Computed values

## θ-aluminum(III) oxide (C2/m), ε = +2.4% along [100], all other strain components zero
PET-OMAD-S (machine-learned potential) results
energy relative to the unstrained structure: 4.469 meV per atom
tension-positive uniaxial stress: 6.173 GPa

## SrSc2S2Se2 (Cccm)
MS2 results
remark: doubtful: it includes the strain energy of another functional's geometry
ΔHf: -1.84 eV atom⁻¹

## Ga3AlN3P (R3m), +2% biaxial strain in the (0001) plane
M05 results
calculated minimum vertical band gap: 1.754 eV

## BaSr₂ZrSn₂O₉ (P3m1)
DFT (PBEsol) results
atomic volume: 13.8 Å^3/atom